With DFT-PBEsol, we obtain for the (010) surface of monoclinic HfNb₃C₂N₂ (Cm, monoclinic) (7.7 Å film) a surface energy per unit area of 3.3 J/m². With HISS+SOC, we obtain for the (110) surface of tetragonal In₂PBi (I4̄2d, tetragonal) (8.9 Å film) (remark: doubtful: it includes the strain energy of another functional's geometry) a surface energy per unit area of 0.5 J/m². With vdW-DF-C09, we obtain for the (100) surface of orthorhombic ordered Hg₀.₅Zn₀.₅Te (Pna2₁, orthorhombic) (11.5 Å film) (remark: doubtful: it includes the strain energy of another functional's geometry) a surface energy per unit area of 0.3 J/m². Calculations on the (101̄0) surface of hexagonal Ti₆PtTe₂ (P6̄2m, hexagonal) (12.5 Å film) with hybrid DFT (HSE06) (remark: doubtful: it includes the strain energy of another functional's geometry) yield a surface energy per unit area of 1.4 J/m².